Computed values

According to PET-MAD-S 1.6 (machine-learned potential), NbN (space group P6<sub>3</sub>mc, #186) has an energy relative to the WC type structure of 443.9 meV/atom. According to TPSS, MoP (space group P6<sub>3</sub>/mmc, #194) (initial structure: NiAs type) (remark: doubtful: it includes the strain energy of another functional's geometry) has an energy relative to the WC type structure of 51.75 meV/atom. At the TPSS level, WP (space group P6<sub>3</sub>/mmc, #194) (remark: doubtful: it includes the strain energy of another functional's geometry) shows an energy relative to the WC type structure of 69.41 meV/atom.